Simulation summary

With RPBE on rescaled r²SCAN geometries, we obtain for the Si–Si solute pair (both atoms on Cu lattice sites) in Cu (Fm-3m) (supercell size: 108 sites) (remark: the same calculation in r2SCAN missed its lab check on indium's pairs in Cu and Ag; may not be converged with the k-mesh) a binding energy (of the most stable configuration found, positive if they attract) of 0.019 eV.